{"compound": "TiTaGe2Sb2", "space_group": "P4mm, no. 99", "method": "DFT-r2SCAN", "nearest-neighbour Ge–Ge distance [Å]": 2.63, "minimum Ti–Ge interatomic distance [Å]": 2.74, "minimum Ta–Ge interatomic distance [Å]": 2.75, "minimum Ti–Sb interatomic distance [Å]": 2.85, "minimum Ta–Sb interatomic distance [Å]": 2.88}
{"compound": "La4NiIn", "space_group": "P21/m, no. 11", "method": "DFT-r2SCAN", "minimum La–Ni interatomic distance [Å]": 2.67, "minimum La–In interatomic distance [Å]": 3.27}
{"compound": "RbCeTa2O7", "space_group": "P4/mmm, no. 123", "method": "r²SCAN+U", "minimum Ta–O interatomic distance [Å]": 1.78, "minimum Ce–O interatomic distance [Å]": 2.67, "minimum Rb–O interatomic distance [Å]": 3.15}
{"compound": "Ni9Cu2Ga", "space_group": "P4/mmm, no. 123", "method": "DFT-r2SCAN", "minimum Ni–Cu interatomic distance [Å]": 2.47, "nearest-neighbour Ni–Ni distance [Å]": 2.47, "minimum Ni–Ga interatomic distance [Å]": 2.48}
{"compound": "BaSrPd2Al4", "space_group": "Amm2", "method": "DFT-r2SCAN", "minimum Pd–Al interatomic distance [Å]": 2.55, "minimum Ba–Pd interatomic distance [Å]": 3.15, "minimum Sr–Pd interatomic distance [Å]": 3.15}
{"compound": "Cd(C4H3N2Cl)2(SCN)2", "space_group": "P-1, no. 2", "method": "r²SCAN+rVV10", "minimum C–H interatomic distance [Å]": 1.08, "minimum C–N interatomic distance [Å]": 1.17, "minimum C–S interatomic distance [Å]": 1.63, "minimum C–Cl interatomic distance [Å]": 1.73, "minimum Cd–N interatomic distance [Å]": 2.27}
{"compound": "Sr3Au4Bi4", "space_group": "Immm, no. 71", "method": "r²SCAN+rVV10", "nearest-neighbour Au–Au distance [Å]": 2.65, "minimum Au–Bi interatomic distance [Å]": 2.73, "minimum Sr–Au interatomic distance [Å]": 3.54}
{"compound": "La2AgAu3Sn4", "space_group": "P-4m2, no. 115", "method": "DFT-r2SCAN", "minimum Au–Sn interatomic distance [Å]": 2.65, "minimum Ag–Sn interatomic distance [Å]": 2.76, "minimum La–Sn interatomic distance [Å]": 3.49}
{"compound": "Ba2UNpO6", "space_group": "P-1, no. 2", "method": "r²SCAN+U", "minimum Np–O interatomic distance [Å]": 2.24, "minimum U–O interatomic distance [Å]": 2.25, "minimum Ba–O interatomic distance [Å]": 2.67}
{"compound": "Sc2HfCu4Ge4", "space_group": "Immm, no. 71", "method": "DFT-r2SCAN", "minimum Cu–Ge interatomic distance [Å]": 2.38, "minimum Hf–Ge interatomic distance [Å]": 2.80, "minimum Sc–Ge interatomic distance [Å]": 2.88}
{"compound": "NiPtSi", "space_group": "P4/nmm, no. 129", "method": "DFT-r2SCAN", "minimum Ni–Si interatomic distance [Å]": 2.30, "minimum Pt–Si interatomic distance [Å]": 2.36}
{"compound": "Y9Al5S21", "space_group": "R3", "method": "DFT-r2SCAN", "minimum Al–S interatomic distance [Å]": 2.23, "minimum Y–S interatomic distance [Å]": 2.72}